When Ag2SiTe3 (Cm) is calculated with LDA, the density of states within about 0.4 eV of the Fermi level is 0.396 states/eV per atom.
When Si2CN4 (Aea2, no. 41) (uniaxial strain ε = +1% along [010]) is calculated with HSE06, the volume is 13.2 Å³/atom.
When Cs4CdSc2Cl12 (R-3m, no. 166) is calculated with PET-OMAD-S (machine-learned potential) (remark: without LO-TO splitting), the highest zone-center phonon is 358 cm-1.
When CsK5P2 (P3m1) is calculated with HSE06, the calculated smallest direct gap is 0.879 eV.